Computed values

HfSiO4 (hafnium silicate) (I41/amd), vacancy–La defect pair (V_O–La_Hf), charge 0, spin 1/2, about Cs symmetry, nucleus: La with 7 O at 2.30 to 2.46 Å, part of the defect, 3.57 Å from the atom with the most spin
functional: PBEsol on HSE06 geometries
remark: this charge is never the stable one; the isotropic part lacks core polarization
isotropic ¹³⁹La hyperfine coupling a: 113 MHz
axial ¹³⁹La hyperfine coupling b (A∥ = a + 2b): 29.1 MHz

A-type lanthanum oxide, substitutional Cr impurity at the La site (Cr_La), charge -1, spin 2, about C1 symmetry, nucleus: La with 7 O at 2.34 to 2.80 Å, 4.03 Å from the atom with the most spin
functional: DFT-HSE06
remark: hardly checked against measurements for such a metal; the isotropic part lacks core polarization
isotropic ¹³⁹La hyperfine coupling a: 1.68 MHz
axial ¹³⁹La hyperfine coupling b (A∥ = a + 2b): 0.26 MHz